Simulation summary

Calculations on adsorbed MoO2Br2 on tetragonal MoSi2(112) (Si termination, 5.6 I/nm² preadsorbed) (cell cross-section 1.24 nm^2) with optB88-vdW//rev-vdW-DF2 (remark: the search may have missed a lower arrangement of the layer; a rough estimate, and no saddle) yield an energy to press the molecule through the layer, relative to the gas of 0.11 eV.